Calculated properties

## β-Si<sub>3</sub>N<sub>4</sub>(0001) surface terminated with 6.0 NH<sub>2</sub> and 6.0 NH per nm², band of the N-H stretch of NH bonded to two Si (one mode per cell) at the reacting site after the step N-H* + Hf(OMe)4 → N-Hf(OMe)3* + MeOH, simulation cell of 1.5 nm²
rev-vdW-DF2 results
remark: not checked against measurements; the product may have lower forms
out-of-plane IR intensity per cell: 2.4 km/mol

## wurtzite ZnO (P6<sub>3</sub>mc), S<sub>O</sub>-V<sub>Zn</sub> complex, charge +1, spin 1/2, about C1 symmetry, nucleus: Zn with 4 O at 1.94 to 1.98 Å, 3.57 Å from the atom with the most spin
r2SCAN on HSE06 geometries results
remark: the isotropic part lacks core polarization
isotropic part of the zinc-67 hyperfine coupling: -6.89 MHz
axial hyperfine parameter b(⁶⁷Zn) (where A∥ = a + 2b): 1.16 MHz

## adsorbed Mo monomer on a pseudomorphic Cu double layer on Pt(111)
PBEsol results
remark: the same calculation in r2SCAN+rVV10 missed its lab check on metal adatoms; the adatom is metastable, as it's lower once it enters or rearranges the surface; it's partly embedded in the top layer; functionals disagree on its spin; the added element's arrangement is assumed
energy change on adsorbing an isolated atom on the surface (negative if bound): -3.738 eV

## amorphous In-Zn oxide (In:Zn = 1:5), O atom (bonded to 4 Zn; 3.29 Å from the defect) at an O vacancy (charge 0; the missing O was bonded to 1 In and 3 Zn; nearest metals In at 2.1 Å, Zn at 2.2 Å, Zn at 2.5 Å, Zn at 2.7 Å and Zn at 3.1 Å)
r2SCAN results
remark: such values missed their lab check; a learned potential made the glass; it may ionize in a larger cell
C_Q(¹⁷O): 2.44 MHz
quadrupolar asymmetry parameter η<sub>Q</sub>: 0.69

## MgO (Fm-3m), B on Mg's site next to Ga on Mg's site, charge +1, spin 1/2, about Cs symmetry, nucleus: B with 3 O at 1.53 Å and 3 Mg at 2.53 Å, part of the defect and with the most spin
r2SCAN on HSE06 geometries results
remark: this charge is never the stable one
nuclear quadrupole coupling constant of ¹¹B: -1.49 MHz
Voronoi atomic spin population ρ: 0.652 electrons

## the gas-phase ligand exchange Ni(acac)2 + Al(CH3)2Cl → Ni(acac)Cl + Al(acac)(CH3)2, acac: acetylacetonate
ωB97X-D3(BJ) results
remark: a ground state's spin is unsure
internuclear separation of the reacting Ni–O bond in the first reactant: 1.93 Å
Mayer's bond order for the reacting nickel-oxygen bond in the first-listed reactant: 1.03
Hirshfeld partial charge on the Ni atom of the first reactant: 0.42 e

## reaction Ir(C2H4)2(acac)* → Ir(C2H4)(acac)* + C2H4* on Ir(211) precovered with 7.7 NH per nm², 1.82 nm² cell, acac: acetylacetonate
harmonic transition-state theory on RPBE//rev-vdW-DF2 results
remark: the barrier may be far too high, as the path may not begin at the reactant's lowest pose; any barrier to entering the layer is left out; may be too fast, as any rise to the separated fragments isn't counted
log10 of the reactive sticking probability at 300 °C, assuming no blocking by the layer: -15.3

## polar orthorhombic (Pca21) HfO2 with La on 6.25% of the cation sites and compensating vacancies on 1.56% of the O sites, (111) film at +3% biaxial strain, one quasi-random Hf30La2O63 cell, single domain, axis 1 the long one and 3 along the polarization as counted from fluorite
LDA results
remark: not checked against measurements
effective thin-film piezoelectric coefficient d<sub>33</sub>,f (substrate-clamped, along the surface normal): 0.48 pm/V

## N substituting for O near the interface of Al<sub>2</sub>O<sub>3</sub> on Al<sub>0.25</sub>Ga<sub>0.75</sub>N(0001), interface 2 between Al<sub>0.25</sub>Ga<sub>0.75</sub>N (N face, (000-1)) and amorphous Al<sub>2</sub>O<sub>3</sub>, 1.1 Å into the Al<sub>2</sub>O<sub>3</sub>, 3 Al nearest neighbours
HSE06 results
remark: one site in one model; this method missed its lab check
effective correlation energy U for defect charge q = 0: 1.21 eV

## an adlayer of OH on Al/Cu-terminated θ-CuAl2(101), 1.41 nm² cell
r2SCAN+rVV10//rev-vdW-DF2 results
remark: not checked against measurements; the surface itself rearranges; at best metastable in rev-vdW-DF2; lies above a mixture of thinner and denser layers in rev-vdW-DF2; may be far too high, as forms that rebuild the surface were set aside
ΔE<sub>f</sub> per adsorbate at 10.7 nm^-2 vs. H<sub>2</sub>O(g) and H<sub>2</sub>(g), mean: -1.38 eV
ΔE<sub>f</sub> per adsorbate at 11.4 nm^-2 vs. H<sub>2</sub>O(g) and H<sub>2</sub>(g), mean: -1.35 eV

## H interstitial in amorphous In-Ga-Mg-O (In:Ga:Mg = 1:1:1), total charge +1, hydroxyl O with neighbours Ga (1.83 Å) and Mg (1.96 Å), 1.67 Å between H and the next O
r2SCAN results
remark: a learned potential made the glass; this method's wavenumbers just missed their lab check
ω(O-H), harmonic stretch: 3391 1/cm
R_O-H: 0.979 Å
Bader charge on H: 0.64 e

## amorphous 2:3:1 indium-gallium-zinc oxide, O atom (bonded to 1 In, 2 Ga and 1 Zn at 1.91 to 2.42 Å), defect-free, melt-quenched sample 4
HSE06 on r2SCAN geometries results
remark: such values missed their lab check; a learned potential made the glass
C_Q(¹⁷O): 2.94 MHz

## reaction CH3OH* → CH3* + OH* on Ru(10-15) precovered with 1.2 dmpd per nm², 1.69 nm² cell, dmpd: 2,4-dimethylpentadienyl
RPBE//rev-vdW-DF2 results
activation energy from the adsorbed reactant: 1.54 eV
E<sub>a</sub> of the reverse step, with the products adsorbed apart as the reference: 2.76 eV
saddle-point energy with respect to the gaseous reactant: 1.22 eV

## subsurface O interstitial in Rh(111), adsorbate density 14.2 O nm⁻² (8/cell), lowest-energy position of the weakest-bound atom for depths from 2.15 to 4.3 Å, remaining adsorbates on the surface
RPBE on rescaled rev-vdW-DF2 geometries results
remark: the same calculation in rev-vdW-DF2 missed its lab check on pure metals
energy with respect to surface-adsorbed O: 1.78 eV

## hydrogen-passivated Ge(100)-2×1 surface with a single H on every dimer atom, O atom (in HO3Ru; bonded to Ru) of reacted RuO4 (split into GeHO3Ru (with GeH from the slab, on Ge) and O (on Ge)), 0.78 nm⁻² coverage
PBEsol ΔSCF on r2SCAN+rVV10 geometries results
remark: not checked against measurements; other products may be lower; less sure, as electrons probably drifted into a level that the hole pulls down
ΔBE(O 1s) vs. O bonded to Ru in RuO<sub>4</sub>(g): -4.17 eV

## ZrS2 (P-3m1), cleavage on the (10-10) plane, 1T polytype, cut between atomic planes 1.06 Å apart, with S outermost on both sides
r2SCAN+rVV10 results
remark: on a k-mesh that may miss the band edges
calculated band gap at a rigid opening of 1.05 Å: 1.19 eV
calculated band gap at a rigid opening of 1.4 Å: 1.22 eV
calculated band gap at a rigid opening of 1.9 Å: 1.20 eV
calculated band gap at a rigid opening of 2.6 Å: 1.21 eV
calculated band gap at a rigid opening of 3.6 Å: 1.23 eV

## amorphous InGaZnO<sub>4</sub> with 6.9 OH groups/nm², F atom (in F4HMoO; bonded to Mo; accepting an H bond from O; one of 4 alike) of the adsorbed product of the step O-MoF5* + H2O → O-MoF4(OH)* + HF (earlier: MoF6 binds at O-H and loses F as HF), 0.86 nm⁻² coverage
r2SCAN ΔSCF on r2SCAN+rVV10 geometries results
remark: not checked against measurements; one small patch, and a learned potential made the glass; the surface is metastable, as it has a lower form; the product may have lower forms
ΔBE(F 1s) vs. F bonded to Mo in MoF<sub>6</sub>(g): -3.67 eV
ΔBE_initial(F 1s) vs. F bonded to Mo in MoF<sub>6</sub>(g): -2.42 eV
final-state contribution to the F 1s core-level shift relative to F bonded to Mo in gas-phase MoF<sub>6</sub>: -1.25 eV

## the reaction Si3H8* → SiH3SiHSiH3* + H* on Si-terminated NbSi2(10-12) precovered with 6.5 Br per nm², 1.53 nm² cell
harmonic transition-state theory on rev-vdW-DF2 results
remark: this method missed its lab check on clean surfaces' barriers; the surface itself rearranges; an adsorbed state may be short-lived; the layer rearranges into a higher form than its reference, and a lower one may exist; the barrier may be far too high, as the top wasn't joined to the reactant; getting through the layer probably has a higher barrier; no saddle, as the path falls straight to the products
log10 of the forward rate constant in s⁻¹ at 200 °C: 1.2
log10 of the forward rate constant in s⁻¹ at 300 °C: 2.8
log10 of the forward rate constant in s⁻¹ at 400 °C: 3.9

## the first transition state in the aqueous cleavage of the B-N bond of B(NH2)2-NHB(NH2)2 (a cluster model of boron nitride) by H3PO4, 3 further explicit waters, etchant at 1 mol/L, associative path; at this point: B-O forms and H transfer
B3LYP-D4/C-PCM results
length of the B–N bond to the leaving group: 1.432 Å
imag. freq. (abs. value): 188 1/cm
interatomic distance r(B-O) for the developing bond: 2.114 Å
angle of the bond being formed to the leaving-group bond: 101 deg

## HfO2 (Pca21), C on O's site next to a vacancy of O, charge +3, at a 3-fold site of O and a 4-fold site of O, C1 symmetry, local vibrational mode: the only one, mainly a stretch of O-C
r2SCAN results
remark: its lab check passed, but had no case like this
Δω<sub>harm</sub> (¹²C→¹³C at defect C): -27.4 1/cm
harmonic wavenumber shift Δν for ¹⁸O-for-¹⁶O substitution at one oxygen atom 1.41 Å from the defect's carbon: -17.5 1/cm

## clean NiSi(010) (Pnma setting, b the shortest axis), surface Si atom (bonded to 4 Ni and Si, and to Zr of the adsorbate; 0.2 Å above the adsorbate-free surface's top heavy atom) beside intact adsorbed Zr(NMe2)4, 0.44 nm⁻² coverage
r2SCAN ΔSCF on r2SCAN+rVV10 geometries results
remark: its lab check passed, but had no case like this; the thin slab distorts; the surface is metastable, as it has a lower form; partly dissociated, with a bond stretched by over 18%
Si 2p3/2 binding energy (referenced to the Fermi level, calibrated to one measured line): 98.62 eV
Si 2p3/2 relative binding energy (substrate line set to zero): -0.95 eV
initial-state contribution to the Si 2p3/2 core-level shift relative to the substrate peak: -0.77 eV
Si 2p3/2 final-state shift vs. the substrate line: -0.18 eV

## gaseous Y(MeCp)2, name: bis(methylcyclopentadienyl)yttrium
G0W0@ωB97X-D3(BJ)//ωB97X-D3(BJ) results
remark: not checked against measurements
electron binding energy of occupied level 7, numbered downward from the highest with degenerate levels taken together: 12.7 eV
electron binding energy of occupied level 8, numbered downward from the highest with degenerate levels taken together: 13.1 eV
electron binding energy of occupied level 9, numbered downward from the highest with degenerate levels taken together: 13.3 eV
electron binding energy of occupied level 10, numbered downward from the highest with degenerate levels taken together: 14.4 eV
electron binding energy of occupied level 11, numbered downward from the highest with degenerate levels taken together: 14.6 eV
electron binding energy of occupied level 12, numbered downward from the highest with degenerate levels taken together: 16.6 eV

## 2H-AlN, Be<sub>Al</sub>-Zn<sub>Al</sub> complex, charge -1, spin 1/2, about Cs symmetry, nucleus: N with 4 Al at 1.88 to 1.90 Å, 2.92 Å from the atom with the most spin, mean of 2 alike
DD-PBE0 on HSE06 geometries results
¹⁴N Fermi contact hyperfine constant: 2.23 MHz
¹⁴N anisotropic hyperfine constant b (A∥ = a + 2b): 1.78 MHz
C<sub>Q</sub>(¹⁴N): 0.15 MHz
Voronoi atomic spin population ρ: 0.030 electrons

## intermediate of the gas-phase protolysis PtCl2(CO)2 + CH3C(O)OH → Pt(CH3C(O)O)Cl(CO)2 + HCl, on the singlet surface, old H-O bond retained and new Pt-O bond formed, other reacting bonds absent
ωB97X-D3(BJ) results
hydrogen–chlorine distance for the bond that the reaction forms: 1.73 Å
Mayer bond order (MBO) of the H–Cl bond created during the reaction: 0.37